Computed values

YZr4O9 (space group P1), S substituting for O (site 4 of 9), 5.56% S
functional: r2SCAN meta-GGA
lattice parameter a: 5.351 Å
lattice parameter b: 6.093 Å
lattice parameter c: 6.207 Å
doped-site bond distance d_avg, averaged over the 9 nearest neighbours: 2.754 Å
change in average atomic volume: 4.749 %

hexagonal Rb2KAs (space group No. 194)
functional: r2SCAN meta-GGA
lattice parameter a: 5.884 Å
lattice parameter c: 10.85 Å

Ca4Cu (space group Pm-3m), Au substituting for Cu, 1 in 8
functional: r2SCAN meta-GGA
lattice parameter a: 5.714 Å
doped-site bond distance d_avg, averaged over the 6 nearest neighbours: 2.890 Å
change in average atomic volume: 0.609 %

monoclinic Cs4PtO4 (space group No. 12)
functional: r2SCAN meta-GGA
lattice parameter a: 10.29 Å
lattice parameter b: 6.695 Å
lattice parameter c: 6.678 Å
ρ_calc: 5.998 g/cm³
mean nearest-neighbour distance: 2.383 Å
lattice angle β of the conventional cell: 107.8 deg

hexagonal thallium(I) phosphate (space group No. 173), Sb replacing P, substitution level 1/4
functional: r2SCAN meta-GGA
lattice parameter a: 8.681 Å
lattice parameter c: 5.150 Å
doped-site bond distance d_avg, averaged over the 4 nearest neighbours: 1.885 Å
change in average atomic volume: 4.884 %

Y3SnC (space group Pm-3m), In substituting for Sn, 1 in 8
functional: r2SCAN meta-GGA
lattice parameter a: 4.890 Å
doped-site bond distance d_avg, averaged over the 12 nearest neighbours: 3.453 Å
change in average atomic volume: 0.170 %

tetragonal La5Ag (space group No. 123), Cu replacing Ag, substitution level 1/4
functional: r2SCAN meta-GGA
lattice parameter a: 3.803 Å
lattice parameter c: 13.88 Å
doped-site bond distance d_avg, averaged over the 8 nearest neighbours: 3.199 Å
change in average atomic volume: -0.686 %

trigonal Cd5Zn3S8 (space group No. 156), Ag replacing Cd (site 2 of 5), substitution level 1/15
functional: r2SCAN meta-GGA
lattice parameter a: 3.995 Å
lattice parameter c: 26.65 Å
doped-site bond distance d_avg, averaged over the 4 nearest neighbours: 2.486 Å
change in average atomic volume: -0.526 %

trigonal GaAl2PSb2 (space group No. 156), Mg replacing Al (next to 4 Sb), substitution level 1/18
functional: r2SCAN meta-GGA
lattice parameter a: 4.199 Å
lattice parameter c: 10.38 Å
doped-site bond distance d_avg, averaged over the 4 nearest neighbours: 2.711 Å
change in average atomic volume: 0.266 %

tetragonal Mg2ZnO3 (space group No. 131), In replacing Zn, substitution level 1/4
functional: r2SCAN meta-GGA
lattice parameter a: 5.618 Å
lattice parameter c: 5.675 Å
doped-site bond distance d_avg, averaged over the 4 nearest neighbours: 2.106 Å
change in average atomic volume: 3.251 %

Ge6SnSe8, As replacing Se (site 4 of 4) in a sheet, substitution level 1/16
functional: DFT (PBEsol)
lattice parameter a: 9.044 Å
lattice parameter b: 9.112 Å
thickness excluding van der Waals radii: 3.344 Å
doped-site bond distance d_avg, averaged over the 3 nearest neighbours: 2.576 Å
areal strain based on area per atom: -0.433 %

monoclinic VP2O7 (space group No. 4), Cr replacing vanadium, substitution level 1/4
functional: r2SCAN meta-GGA
lattice parameter a: 4.788 Å
lattice parameter b: 7.863 Å
lattice parameter c: 6.951 Å
doped-site bond distance d_avg, averaged over the 6 nearest neighbours: 1.952 Å
change in average atomic volume: 0.124 %

trigonal Cd2ZnS2Te (space group No. 156), In replacing Cd (site 4 of 4), In doping level: 6.25%
functional: r2SCAN meta-GGA
lattice parameter a: 4.233 Å
lattice parameter c: 20.59 Å
doped-site bond distance d_avg, averaged over the 4 nearest neighbours: 2.608 Å
change in average atomic volume: 0.769 %

Nb6MnAl (space group Pm-3)
functional: r2SCAN meta-GGA
lattice parameter a: 5.120 Å

triclinic Ta3WTi2C6 (space group No. 2)
functional: r2SCAN meta-GGA
lattice parameter a: 3.115 Å
lattice parameter b: 5.377 Å
lattice parameter c: 8.236 Å

hexagonal MgZnAl (space group No. 189)
functional: r2SCAN meta-GGA
lattice parameter a: 6.781 Å
lattice parameter c: 3.949 Å

trigonal InGaAlAs3 (space group No. 156)
functional: r2SCAN meta-GGA
lattice parameter a: 4.114 Å
lattice parameter c: 10.08 Å

tetragonal Sc4PdIn3 (space group No. 123)
functional: r2SCAN meta-GGA
lattice parameter a: 3.310 Å
lattice parameter c: 15.54 Å
ρ_calc: 6.154 g/cm³
mean nearest-neighbour distance: 3.006 Å
minimum interatomic distance: 2.841 Å

BaYF5 (space group C2/c), Cd substituting for Y, 1 in 4
functional: DFT (PBEsol)
lattice parameter a: 4.419 Å
lattice parameter b: 16.03 Å
lattice parameter c: 5.814 Å
doped-site bond distance d_avg, averaged over the 8 nearest neighbours: 2.322 Å
change in average atomic volume: 0.060 %

L12-ordered Fe3Pt, vanadium replacing Fe, substitution level 1/24
functional: DFT (PBEsol)
remark: doubtful
lattice parameter a: 3.669 Å
doped-site bond distance d_avg, averaged over the 12 nearest neighbours: 2.588 Å
change in average atomic volume: -0.337 %

trigonal IrSn (space group No. 164)
functional: DFT (PBEsol)
lattice parameter a: 3.981 Å
lattice parameter c: 5.595 Å

tetragonal Cd2HgSSe2 (space group No. 119)
functional: HSE06 hybrid DFT
lattice parameter a: 4.298 Å
lattice parameter c: 18.20 Å
ρ_calc: 6.079 g/cm³
mean nearest-neighbour distance: 2.615 Å
minimum interatomic distance: 2.573 Å

hexagonal V4InGaC2 (space group No. 187)
functional: r2SCAN meta-GGA
lattice parameter a: 2.965 Å
lattice parameter c: 13.15 Å
ρ_calc: 6.840 g/cm³
mean nearest-neighbour distance: 2.213 Å
minimum interatomic distance: 2.013 Å

cubic Ti3Sn (space group No. 221), Zr replacing Sn, substitution level 1/8
functional: r2SCAN meta-GGA
lattice parameter a: 4.160 Å
doped-site bond distance d_avg, averaged over the 12 nearest neighbours: 2.927 Å
change in average atomic volume: 0.375 %